| Compound | Symmetry | System | Theory | Result | experimental value |
|---|---|---|---|---|---|
| RbUF₆ | R3̄ | - | GGA-PBEsol | frequency of the lowest Γ-point optical mode (negative values denote imaginary frequencies) 58.89 1/cm | - |
| Pd₃Ni₃GeSi₅ | P4mm | - | GGA-PBEsol | frequency of the lowest Γ-point optical mode (negative values denote imaginary frequencies) 68.05 1/cm | - |
| PdAgCu₃ | C2/c | - | EAM (force field) | frequency of the lowest Γ-point optical mode (negative values denote imaginary frequencies) 29.98 1/cm | - |
| PdAu₂Al₄ | R3̄m | - | GGA-PBEsol | frequency of the lowest Γ-point optical mode (negative values denote imaginary frequencies) 72.63 1/cm | - |
| W₃MoSi₂ | Fmm2 | - | PET-MAD-S 1.6 (machine-learned potential) | frequency of the lowest Γ-point optical mode (negative values denote imaginary frequencies) 115.2 1/cm | - |
| PbIn₂SnO₆ | R3̄ | - | GGA-PBEsol | frequency of the lowest Γ-point optical mode (negative values denote imaginary frequencies) 64.62 1/cm; ⟨ε∞⟩ 4.680; isotropically averaged refractive index n(λ → ∞) 2.163 | - |
| Hf₆Ga₂Ge | P4/mmm | - | MACE-MPA-0 (machine-learned potential) | frequency of the lowest Γ-point optical mode (negative values denote imaginary frequencies) -37.30 1/cm | - |
| VFe₂Al | Fm3̄m | biaxial ε∥ = -0.5%, (001) plane | r²SCAN | frequency of the lowest Γ-point optical mode (negative values denote imaginary frequencies) 257.0 1/cm | - |
| double perovskite LiLa₂NbO₆ | - | - | SevenNet-0 (machine-learned potential) | frequency of the lowest Γ-point optical mode (negative values denote imaginary frequencies) 60.21 1/cm | - |
| InGaAs₂ | P3m1 | using the InGaP₂ cell parameters | BEEF-vdW | frequency of the lowest Γ-point optical mode (negative values denote imaginary frequencies) 34.58 1/cm | - |
| RbUO₃Cl | P2₁/m | - | GGA-PBEsol | frequency of the lowest Γ-point optical mode (negative values denote imaginary frequencies) 37.23 1/cm; ⟨ε∞⟩ 3.637; isotropically averaged refractive index n(λ → ∞) 1.907 | - |
| SiH₈ | I4̄m2 | pressure: 1 GPa | LDA | frequency of the lowest Γ-point optical mode (negative values denote imaginary frequencies) 104.9 1/cm | - |
| SrPdP | P6₃/mmc | - | r²SCAN | frequency of the lowest Γ-point optical mode (negative values denote imaginary frequencies) 74.35 1/cm | - |
| body-centered tetragonal NbO₂ | I4₁/a | biaxial ε∥ = +1%, (001) plane | GGA-PBEsol | frequency of the lowest Γ-point optical mode (negative values denote imaginary frequencies) 70.22 1/cm | - |
| ZrTi3Bi2P2 | P3m1 | - | PET-MAD-S 1.6 (machine-learned potential) | frequency of the lowest Γ-point optical mode (negative values denote imaginary frequencies) 73.01 1/cm | - |
| CaSiSeO6 | P312 | - | SevenNet-l3i5 (machine-learned potential) | frequency of the lowest Γ-point optical mode (negative values denote imaginary frequencies) 168.0 1/cm | - |
| Ge₂N₂O | Imm2 | biaxial ε∥ = +1%, (100) plane | GGA-PBEsol | frequency of the lowest Γ-point optical mode (negative values denote imaginary frequencies) 175.3 1/cm; ⟨ε∞⟩ 4.133; isotropically averaged refractive index n(λ → ∞) 2.033 | Ge2N2O (phase not stated): refractive index 1.8 (film, GeO2 layer nitrided by long ammonia anneal) |
| Ge₇SiC₄ | P3m1 | - | GGA-PBEsol | frequency of the lowest Γ-point optical mode (negative values denote imaginary frequencies) 31.73 1/cm | - |
| C10F8 | P21/c | at 1.5 GPa | HSE06+D3(BJ) | frequency of the lowest Γ-point optical mode (negative values denote imaginary frequencies) 35.16 1/cm | - |
| W₂Co₈NiGa | P3m1 | - | MACE-MPA-0 (machine-learned potential) | frequency of the lowest Γ-point optical mode (negative values denote imaginary frequencies) 28.62 1/cm | - |
| Ca8Zn6AlCd | Cmmm | - | PET-OMat-S (machine-learned potential) | frequency of the lowest Γ-point optical mode (negative values denote imaginary frequencies) 48.55 1/cm | - |
| In₅N₂PAs₂ | R3m | - | PET-MAD-S 1.6 (machine-learned potential) | frequency of the lowest Γ-point optical mode (negative values denote imaginary frequencies) 32.43 1/cm | - |
| Li2BrI | P4/mmm | - | PET-OMat-S (machine-learned potential) | frequency of the lowest Γ-point optical mode (negative values denote imaginary frequencies) -90.56 1/cm | - |
| Sn₅S₂Se₂Te | C2/m | - | PET-OMat-S (machine-learned potential) | frequency of the lowest Γ-point optical mode (negative values denote imaginary frequencies) -86.30 1/cm | - |